Q: What does HSE06 give for BaSrAg2SbAs (C2/m)?
A: The E_mix (ref. BaSrAg₂Sb₂ and BaSrAg₂As₂, both P-3m1) is 9.872 meV/atom.